Calculated properties

We ran r2SCAN meta-GGA on Ba3Ti3O6(BO3)2 [P31m, no. 157] and found that its elastic shear modulus is 48 GPa and its modulus of elasticity is 128 GPa.
When Ba3PdO4 [Pnma, no. 62] is calculated with r²SCAN+rVV10, the elastic shear modulus is 25 GPa and the modulus of elasticity is 68 GPa.
We ran r2SCAN meta-GGA on CaYMg2Sn2Bi2 [P4mm, no. 99] and found that its elastic shear modulus is 30 GPa and its modulus of elasticity is 72 GPa.
We ran r²SCAN+rVV10 on Cd6Sn5As12 [I-43m] and found that its elastic shear modulus is 22 GPa and its modulus of elasticity is 58 GPa.
When Co3RuB4 [Pm, no. 6] is calculated with r2SCAN meta-GGA, the elastic shear modulus is 126 GPa and the modulus of elasticity is 330 GPa.
When SrPbLa2Ni2Ru2O12 [R3] is calculated with r2SCAN meta-GGA, the elastic shear modulus is 55 GPa and the modulus of elasticity is 149 GPa.
When CrWO4 [C2/m, no. 12] is calculated with r2SCAN meta-GGA, the elastic shear modulus is 129 GPa and the modulus of elasticity is 332 GPa.
When InGaO3 [R-3] is calculated with r2SCAN meta-GGA, the elastic shear modulus is 81 GPa and the modulus of elasticity is 214 GPa.